monoclinic HfO2 (P21/c), Mg on Hf's site next to Ti on Hf's site, in its lowest form at each charge / r2SCAN meta-GGA (remark: not checked against measurements) / relaxation volume (charge -2, Fermi level at the valence band top) -1.7 Å³ / relaxation volume (charge -2, Fermi level at the conduction band bottom) -3.4 Å³ / slope of the formation energy with tensile biaxial strain in the (001) plane (charge -2, Fermi level at the valence band top) 52 meV/% / slope of the formation energy with tensile strain under uniaxial stress along [100] (charge -2, Fermi level at the valence band top) -63 meV/%
non-crystalline In–Ga–Zn oxide with [In]:[Ga]:[Zn] = 2:3:1, O atom (bonded to 1 In and 3 Ga at 1.91 to 2.18 Å), pristine, quenched model 8 / HSE06 on r²SCAN geometries (remark: such values missed their lab check; a learned potential made the glass) / quadrupole coupling C_Q of ¹⁷O -2.89 MHz
the reaction Ni(CH3NC(CH3)NCH2)(Me-amd)* → Ni(Me-amd)* + CH3NC(CH3)NCH2* on Al-terminated Ni2Al3(10-11), Me-amd: N,N'-dimethylacetamidinate / harmonic transition-state theory on r²SCAN+rVV10//rev-vdW-DF2 (remark: the same calculation in rev-vdW-DF2 missed its lab check on barriers) / log10 of the forward rate constant in s⁻¹ (200 °C) 3.5 / log10 of the forward rate constant in s⁻¹ (300 °C) 5.3 / log10 of the forward rate constant in s⁻¹ (400 °C) 6.6 / log10 of the backward rate constant in s⁻¹ (300 °C, per site at unit coverages) -1.3
the reaction MoO(Cp)* → MoO* + (Cp)* on Mo(321) / harmonic transition-state theory on r²SCAN+rVV10//rev-vdW-DF2 (remark: the same calculation in rev-vdW-DF2 missed its lab check on barriers; an adsorbate's ring lies on the surface, and has nearly left its metal) / log10 of the forward rate constant in s⁻¹ (200 °C) 8.2 / log10 of the forward rate constant in s⁻¹ (300 °C) 9.0 / log10 of the forward rate constant in s⁻¹ (400 °C) 9.6
clean rutile TiO₂(110) surface, O atom (in ClMoO2; bonded to Mo) of reacted MoO2Cl2 (split into ClMoO2 (on O and Ti) and Cl (on Ti)), adsorbate coverage of 0.87 per nm² / PBEsol ΔSCF on r²SCAN+rVV10 geometries (remark: not checked against measurements; other products may be lower) / core-level O 1s binding-energy shift (relative to O bonded to Mo in gaseous MoO2Cl2) -1.37 eV
rhombohedral Bi2Se3 (R-3m), Ca on Bi's site, with the pure elements as reservoirs / rev-vdW-DF2 with HSE06 band edges (remark: not checked against measurements) / formation energy with Fermi level in mid gap -2.81 eV / most stable charge with Fermi level in mid gap -1 e
cubic Cu (Fm3̄m), palladium atoms randomly occupying copper lattice sites, N_defects/N_sites = 5.8/100 / LDA on PBEsol geometries / density of states at the Fermi level 0.29 states/(eV atom)
alpha-Al₂O₃ (R3̄c), La–C defect pair (La_{Al}–C_{O}), charge -1, spin 1/2, about C1 symmetry, nucleus: Al with 5 O at 1.89 to 2.04 Å and 1 C at 1.96 Å, 1.96 Å from the atom with the most spin / DD-PBE0 on HSE06 geometries / quadrupole coupling eQVzz/h of ²⁷Al -14.1 MHz / net spin on the atom (in its Voronoi cell) 0.005 electrons
one CH4 molecule on free-standing monolayer h-BN with a 16-atom hole (four rings, fused as in pyrene) whose 10 rim atoms each carry one H, the relaxed defect's two sides differ, and one is called the upper / r²SCAN+rVV10 (remark: r2SCAN+rVV10 missed its lab check on the few such cases measured) / adsorption energy (in its physisorption well on the way in from above, negative if bound) -0.181 eV
hexagonal SiC (P6₃mc), F_C at the C core of the basal-plane 90° Shockley partial dislocation, 4H polytype, Burgers vector 1/3⟨1-100⟩, line along ⟨11-20⟩, glide plane (0001), core structure: glide set, with the single-period reconstruction, one defect per 12.3 Å of line / r2SCAN meta-GGA / distance from F to its nearest atom (at the core, charge +1) 1.79 Å / Löwdin charge of F (at the core, charge +1) -0.39 e / distance of its best site from the core's centre (charge +1) 1.4 Å / excess Voronoi volume of its best site in the clean core (charge +1) -6.0 %
rutile SnO₂, Co-on-Sn substitution (Co_{Sn}), net spin moment: 3 μB for charge 0, 4 μB for charge -1, metastable defect configuration for charge 0 / r²SCAN + one-dimensional multiphonon theory with HSE06 coupling (remark: a lower electronic state was found; other routes probably dominate; such values missed their lab check badly, and real capture can be far faster) / direct multiphonon capture cross-section at 300 K (electron capture at charge 0) 2e-20 cm² / direct multiphonon capture cross-section at 300 K (hole capture at charge -1) 1.1e-17 cm²
I transfer from adsorbed SiI₃CH₃ to the Si/Ti-terminated C54-TiSi₂(131) surface (unit cell with a < b < c) to give SiI₂CH₃* and I* / rev-vdW-DF2 (remark: this method missed its lab check; an adsorbate has partly split; it probably has a faster way to split; further bonds break past the saddle) / activation barrier from the adsorbed reactant 0.01 eV
Si3Ge (P-4m2) with Zn on 2.08% of the Si sites (7.5×10²⁰ cm⁻³), ordered alloy, periodic array of neutral dopants, site beside 2 Si and 2 Ge, at the undoped r2SCAN lattice, site symmetry mm2, no spin-orbit coupling / LAK on r²SCAN geometries (remark: not checked against measurements; another form is close in energy, and other methods may prefer it; its carriers are neither clearly free nor bound; the valence band edge is ill-defined) / calculated mean energy of the minority-spin impurity band in the gap (above the valence band edge) 0.17 eV / calculated bottom of the minority-spin impurity band in the gap (above the valence band edge) 0.03 eV / calculated top of the minority-spin impurity band in the gap (above the valence band edge) 0.42 eV / filling of the minority-spin impurity band in the gap 2 % / share on Zn of the minority-spin impurity band in the gap 13 % / share on Zn's neighbors of the minority-spin impurity band in the gap 32 %
hydroxylated m-ZrO₂(1̄11) at a bridging OH coverage of 4.5 nm⁻², Br atom (bonded to H, and to Zr of the surface) of intact adsorbed HBr, adsorbate coverage of 0.75 per nm² / PBEsol ΔSCF on r²SCAN+rVV10 geometries (remark: its lab check passed, but had no case like this; at best metastable, as a reacted form is lower) / core-level Br 3d5/2 binding energy (from the vacuum level of the adsorbate-free surface, calibrated to one measured line) 76.29 eV
non-crystalline In–Ga–Zn oxide with [In]:[Ga]:[Zn] = 4:1:1, Zn atom (bonded to 4 O; 3.83 Å from the defect) at an O vacancy (charge 0; the missing O was bonded to 4 In; nearest metals In at 1.6 Å, In at 1.9 Å, In at 2.0 Å, In at 2.7 Å and In at 3.6 Å) / HSE06 on r²SCAN geometries (remark: such values missed their lab check; a learned potential made the glass) / quadrupole coupling C_Q of ⁶⁷Zn -16.1 MHz
cubic CoSi₂ (Fm3̄m), H interstitial migration, H₂ pressure of 1 bar, dilute-solution approximation, neglecting tunneling and compound formation / r²SCAN + harmonic transition-state theory (remark: not checked against measurements) / log10 of the permeability in atoms/(m s) (100 °C) 4.2 / log10 of the permeability in atoms/(m s) (400 °C) 10.8 / log10 of the permeability in atoms/(m s) (800 °C) 13.9
outward diffusion of S at the Pd(111) surface, 1.7 S atoms/nm², from its most stable site 2.15 to 4.3 Å deep to that up to 2.15 Å deep / BEEF-vdW on rescaled rev-vdW-DF2 geometries (remark: not checked against measurements; the saddle leads to a state with a displaced host atom) / overall barrier (without zero-point energy) 0.66 eV
N-doped amorphous Ga-Zn-O (one N_O, Ga:Zn = 1:1) / r2SCAN meta-GGA (remark: a learned potential made the glass; not checked against measurements, and a related check on crystals missed; a single hole may be bound too weakly) / standard deviation over sites of the transition level (+1/0) 0.38 eV / standard deviation over sites of the transition level (0/-1) 0.27 eV / standard deviation over sites of the transition level above valence band (+1/0) 0.33 eV / standard deviation over sites of the transition level above valence band (0/-1) 0.27 eV
single Ru atom adsorbed on the Au(111) surface at a biaxial tensile strain of 1.5% / GGA-PBEsol (remark: not checked against measurements) / hopping diffusion barrier in the easiest direction 0.110 eV / barrier for exchange with a surface atom 0.662 eV
the reaction NH2NH* → NHNH* + H* on Rh(100) / rev-vdW-DF2 (remark: this method missed its lab check) / activation barrier from the adsorbed reactant 0.62 eV
single adatom of Na on a one-layer-thick WSe₂ sheet / GGA-PBEsol (remark: the same calculation in r2SCAN+rVV10 missed its lab check on barriers) / hopping diffusion barrier in the easiest direction 0.057 eV
AlN(101̄0) fully covered with Al-NH₂ and N-H groups (one NH₂ per top Al, one H per top N), N atom (in C2H8AlN2; bonded to 2 H and N; accepting an H bond from N) of the adsorbed product of the step N-AlEt2* + N2H4 → N-AlEt(NHNH2)* + C2H6 (earlier: AlEt3 monomer binds at N-H and loses Et as C2H6), adsorbate coverage of 1.08 per nm² / HSE06 ΔSCF on r²SCAN+rVV10 geometries (remark: not checked against measurements; the product may have lower forms) / core-level N 1s binding-energy shift (relative to N bonded to 2 H and N in gaseous N2H4) -1.92 eV
the gas-phase ligand exchange MoCp2Cl2 + BH3 → MoHCp2Cl + BH2Cl / PBE0-D3(BJ)//ωB97X-D3(BJ) (remark: not checked against measurements) / reaction enthalpy at 298 K -60.2 kJ/mol
bare tetragonal SrTiO3(001), SrO-ended, ordered monolayer of the phosphonic acid C6H7O3P (R-PO(OH)2 → RPO3H* + H*, R = phenyl, H* on a surface anion), 2.2 molecules per square nanometre, with 2 in the computational cell / optB88-vdW on rev-vdW-DF2 geometries (remark: not checked against measurements; protons moved, so the layer isn't quite the equation's product; includes a rearrangement of the surface) / reaction energy per molecule (from the uncoated surface and the gas, negative if favourable) -3.84 eV
Cu2O (Pn-3m), interstitial S, in the lowest form on its migration path / r2SCAN meta-GGA (remark: a rival form or path lies close; depends on the cell's size; not checked against measurements) / relaxation volume (charge 0) 18.7 Å³
GaN(10-10), with one NH2 on each top Ga and one H on each top N, band of the N-H stretch of weakly hydrogen-bonded NH bonded to Ga and Si (one mode per cell) at the reacting site after the step N-H* + SiMe3(NMe2) → N-SiMe3* + HNMe2, 1.0 nm² cell / r²SCAN+rVV10 (remark: the product may have lower forms) / mean length of the stretching bonds 1.021 Å / Cartesian force constant between the bond's two atoms (along the bond) 38.9 eV/Å² / hydrogen-bond length from H to N 2.38 Å
one gallium atom adsorbed on a 1T-phase HfS₂ monolayer / r²SCAN+rVV10 (remark: may depend on the cell and k-mesh) / distance to the nearest S atom (at its lowest site) 2.69 Å / height above the clean surface's outermost atom (at its lowest site) 1.73 Å / Bader charge (at its lowest site) 0.70 e / magnitude of its Hirshfeld spin moment (at its lowest site) 0.00 μB
H₃PO₄-mediated hydrolytic cleavage of the silicon–hydrogen bond of Si(SiH₃)(OH)₂-H (a molecular model of silicon) in water, 3 additional explicit water molecules, 1 M etchant, associative mechanism / LC-ωPBE-D3(BJ)/SMD//B3LYP-D4 (remark: this method missed its lab check) / Gibbs energy barrier at 25 °C (largest rise from the reactants or any minimum reached first) 91.2 kJ/mol / log10 of the Eyring rate per bond in s⁻¹ (25 °C, 1 mol/L of etchant) -3.2
H/Ge(001)-(2×1), H-covered everywhere but the reaction site, reaction GeH3CH3(g) → GeH2CH3* + H* (dissociative adsorption) at the two atoms of one dimer (bare Ge and bare Ge), 2.56 nm² surface cell / HSE06-D3(BJ)//r²SCAN+rVV10 (remark: not checked against measurements) / adsorption energy before reaction (negative if bound) -0.65 eV / reaction energy (from the separated reactants to the product) -2.00 eV
aqueous reaction H2O2 + H16Ge10O2 (SMILES [OH][Ge]1([OH])[GeH]2[GeH2][GeH]3[GeH2][GeH]([GeH2]2)[GeH2][GeH]1[GeH2]3) → H2O + H16Ge10O3 (SMILES [OH][Ge]1([OH])[O][GeH]2[GeH2][GeH]3[GeH2][GeH]([GeH2]2)[GeH2][GeH]1[GeH2]3), 1 molar in pure water, molecules treated as undissociated, explicit solvent omitted / ωB97M-V/C-PCM//B3LYP-D4 (remark: checked against only a few measurements) / Gibbs energy of reaction at 25 °C -350.6 kJ/mol
(101) surface of α-cristobalite SiO₂ with 4.9 Q³ silanols/nm², band of the O-H stretch of OH bonded to Al and Hf (one mode per cell) at the reacting site after the step Hf-O-H* + AlMe3 → Hf-O-AlMe2* + CH4 (earlier: HfCl4 binds at O-H and loses Cl as HCl, then H2O replaces the grafted group's Cl with OH, releasing HCl (three times)), cell area 1.6 nm² / rev-vdW-DF2 (remark: not checked against measurements; the product may have lower forms) / infrared intensity (per cell, field normal to the surface) 23 km/mol
O vacancy near the interface of HfO₂/SiO₂ on Si(001), interface 3, second contact of SiO₂ with HfO₂, 0.4 Å into a-SiO₂, Hf/Si coordination 2/1 / TASK (remark: one site in one model; one charge is only metastable; the same calculation in HSE06 missed its lab check) / transition level above valence band of Si (+1/0) -1.70 eV